| compound | system | theory | remark | stable charge with the Fermi level at the VBM of β-Ga2O3 [e] | stable charge with the Fermi level at the CBM of β-Ga2O3 [e] |
|---|---|---|---|---|---|
| O monovacancy close to the am-Al2O3/beta-Ga2O3(-201) heterointerface | 0.8 Å into the β-Ga2O3 from interface 2, at a site bonded to 3 Ga | DFT-r2SCAN | one site in one model; shallow levels aren't counted; includes a wider rearrangement of the stack | 2 | 0.00 |